First-principles data

bare Mo(110), C atom (in C14H20HfO; bonded to H, 2 C and Hf; one of 3 alike) of reacted Hf(MeCp)2Me(OMe) (rearranged), coverage 0.65 per nm² by PBEsol ΔSCF on r2SCAN+rVV10 geometries (remark: its lab check passed, but had no case like this; other products may be lower) → C 1s binding energy (referenced to the Fermi level, calibrated to one measured line) 284.63 eV
polar orthorhombic hafnium dioxide (Pca21), La–Mg complex (La_Hf–Mg_Hf), charge 0, spin 1/2, about C1 symmetry, nucleus: Hf with 7 O at 2.05 to 2.22 Å, 2.17 Å from the atom with the most spin by DD-PBE0 on HSE06 geometries (remark: the electron may be partly the host's own) → spin-up minus spin-down electron count in the atom's Voronoi cell -0.013 electrons
single F adatom on clean RuO2(110) by r2SCAN+rVV10 (remark: this method missed its lab check on barriers; the slab's magnetism may be an artefact) → E_a for hopping along the fast-diffusion direction 1.203 eV, second-lowest directional hopping barrier for surface diffusion 2.965 eV
alpha-quartz silicon dioxide (P3221), C–Mg complex (C_Si–Mg_Si), ground-state structure at each charge state q by HSE06 (remark: not checked against measurements) → variation in defect formation energy with Fermi level at the top of the valence band, charge state -2, isotropic volume change of -1.5% -20 meV, variation in defect formation energy with Fermi level at the top of the valence band, charge state -2, isotropic volume change of +1.5% 15 meV, formation enthalpy change of the defect in charge state -2 with -2% equibiaxial strain in the (001) plane, Fermi energy at the valence-band edge -24 meV, formation enthalpy change of the defect in charge state -2 with +2% equibiaxial strain in the (001) plane, Fermi energy at the valence-band edge -22 meV, formation energy at -1% strain under [100] uniaxial stress relative to the unstrained crystal, charge state -2, energetically most favourable orientation, Fermi level at the valence band maximum -51 meV, formation energy at +1% strain under [100] uniaxial stress relative to the unstrained crystal, charge state -2, energetically most favourable orientation, Fermi level at the valence band maximum -62 meV